{"compound": "La2ScIr4Sb3 (lanthanum scandium iridium antimonide)", "space_group": "C222", "system": "Pd dopant on an Ir site (site 1 of 3), 1 in 12", "method": "DFT (r2SCAN)", "a-axis length [Å]": 6.180, "cell length b [Å]": 6.244, "c-axis lattice parameter [Å]": 11.24, "average bond length at the dopant site (4 nearest neighbors) [Å]": 2.632, "ΔV/V (per-atom volumes) [%]": 0.780}
{"compound": "WO3", "space_group": "P4/nmm", "system": "Te substituting for W, 1 in 8", "method": "DFT (r2SCAN)", "a-axis length [Å]": 5.346, "c-axis lattice parameter [Å]": 3.866, "average bond length at the dopant site (6 nearest neighbors) [Å]": 1.900, "ΔV/V (per-atom volumes) [%]": -1.427}
{"compound": "CuMo7N8 (copper molybdenum nitride)", "space_group": "P3m1", "system": "close pair", "method": "DFT (r2SCAN)", "a-axis length [Å]": 5.763, "c-axis lattice parameter [Å]": 11.16, "closest separation of the Cu atom pair [Å]": 2.445}
{"compound": "CaI2 (calcium iodide)", "space_group": "R-3m", "system": "Te dopant on an I site, 1 in 24", "method": "r2SCAN+D3(BJ)", "a-axis length [Å]": 4.500, "c-axis lattice parameter [Å]": 20.89, "average bond length at the dopant site (3 nearest neighbors) [Å]": 3.111, "ΔV/V (per-atom volumes) [%]": -0.024}